First-principles data

Au₂TeSe₂ (C2/m)
functional: r2SCAN+rVV10
net magnetic moment: 0.00 μB per atom